DFT results

SevenNet-0+D3(BJ) (machine-learned potential) gives perovskite gadolinium indate a formation energy of -2.62 eV per atom.
PET-MAD-S 1.6 (machine-learned potential) gives the (111) facet of tellurium [Pm-3m] (9.1 Å thick film) a surface energy σ of 0.42 J m-2.
mBEEF gives the (110) facet of InHfSc2 [P4/mmm] (6.9 Å thick film) an average DOS within approximately ±0.2 eV of the Fermi level of 1.172 states/eV per atom.
MACE-MPA-0 (machine-learned potential) predicts that Nb8BC3 [C2/m] has a transverse sound velocity vt of the polycrystalline aggregate of 3.166 km s⁻¹ and an elastic Debye temperature θD of 438.1 K.
HISS predicts that the (010) facet of Pb3MgS3Se [Cm] (10.2 Å thick film) has a VBM depth below vacuum of 5.26 eV.
r²SCAN+SOC gives the (11-20) facet of In2TaTi3C2 [P3m1] (6.2 Å thick film) (remark: doubtful: it includes the strain energy of another functional's geometry) a surface energy σ of 2.34 J m-2.
HSE03+SOC predicts that the (110) facet of WRuO5 [Pmma] (6.7 Å thick film) (remark: doubtful: it includes the strain energy of another functional's geometry) has a surface energy σ of 1.48 J m-2.
MS0 gives ordered Sr0.25Ca0.75ZrO3 [Pm] a strong-absorption onset (α = 10 μm⁻¹) of 4.910 eV, a reflectance at 589 nm of 12.63 %, an index of refraction at 589 nm of 2.103, an absorption index k at 589 nm of 0.000, an index of refraction at 193 nm of 2.469 and an absorption index k at 193 nm of 1.160.
BEEF-vdW predicts that neutral Se on the Te site (Se_Te) in ordered InTe0.4Se0.2S0.4 [C2/m] (30-atom simulation cell, with respect to the elemental phases) (remark: doubtful: it includes the strain energy of another functional's geometry) has an E_form of -0.53 eV.
PET-MAD-S 1.6 (machine-learned potential) predicts that the (010) facet of Ga2NP [Cm] (3.5 Å thick film) has a surface energy σ of 0.47 J m-2.
r²SCAN predicts that a neutral Na-site vacancy (V_Na) in Tl3NaBr4 [Cmmm] (periodic cell with 32 atoms) has an average nearest-neighbor outward relaxation at the defect site of 0.260 angstrom and a maximum host-atom displacement of 0.313 angstrom.
r²SCAN predicts that the (010) surface of Sc6ZnAl5 [Cmmm] (14.2 Å film) has a mean distance to the closest neighbouring atom of 2.906 angstrom, a slab thickness d between the centres of the outermost atoms of 12.26 angstrom and a shortest interatomic distance of 2.887 angstrom.
PBEsol predicts that a neutral O interstitial in Sc2FePt [Fm-3m] (32-atom cell) (remark: doubtful) has an average DOS within approximately ±0.4 eV of the Fermi level of 0.553 states/eV per atom, a DOS spin polarization near EF of 4.31 %, a net spin magnetisation per cell of 0.290 Bohr magnetons and a highest spin moment of any atom of 0.531 Bohr magnetons.
PET-OMat-S (machine-learned potential) predicts that neutral Te on the Zn site (Te_Zn) in ZnLiKTe2 [I-4m2] (25-atom simulation cell, with respect to the elemental phases) has an E_form of 2.02 eV.
PBEsol gives a neutral Se-site vacancy (V_Se) in SnPb3S2Se2 [Cmmm] (periodic cell with 32 atoms) a calculated E_LUMO − E_HOMO of 0.000 eV.
PBEsol gives Ga2Co3Fe [P4/mmm] a volume per atom of 11.3 A^3/atom.